First-principles data

tantalum disulfide, ultrathin sheet by rSCAN (remark: doubtful: it includes the strain energy of another functional's geometry) => ΔEf -1.22 eV/atom
ordered ZnSe₀.₅Te₀.₅ (P4̄m2) by PBEsol => mean atomic volume 25.0 Å3/atom